Fm-3m NbN(100) on C2/m AlNbO4(110) by r2SCAN+rVV10 => minimum interfacial distance 2.13 angstrom, interface dipole -1.33 eV
P-42m AgIn5Se8(001)/Ima2 Sr2In2O5(100) junction by r2SCAN+rVV10 => minimum interfacial distance 2.00 angstrom
Im-3m V(100)/P3_121 BiPO4(10-10) junction by r2SCAN+rVV10 => minimum interfacial distance 1.95 angstrom
Fm-3m Ir(111)/F-43m CdS(111)A junction by r2SCAN+rVV10 => minimum interfacial distance 2.24 angstrom, interface dipole -0.0388 eV